{"compound": "Y8Co3IrPd2", "space_group": "Pm", "method": "vdW-DF-C09", "remark": "doubtful: it includes the strain energy of another functional's geometry", "energy of mixing from Y4Ir2Pd and Y4Co2Pd in the R-3m structure [meV/atom]": 2.472}